r²SCAN ΔSCF on r²SCAN+rVV10 geometries gives an O atom (in OH; bonded to H, and to C of the surface; donating an H bond to O) of reacted O3 (split into CH3O (with CH3 from the slab, with no bond to the surface) and O2 (on C and Si)) on amorphous SiO2 with 4.1 Si-CH3 per nm² (coverage 0.69 per nm²) (remark: its lab check passed, but had no case like this; one small patch, and a learned potential made the glass; other products may be lower) an O 1s binding energy (referenced to the vacuum level of the adsorbate-free surface, calibrated to one measured line) of 538.24 eV, an O 1s binding energy shift relative to the substrate peak of 0.91 eV, an initial-state component of the O 1s binding energy shift with respect to the substrate line of 0.22 eV and a final-state contribution to the O 1s core-level shift relative to the substrate peak of 0.69 eV.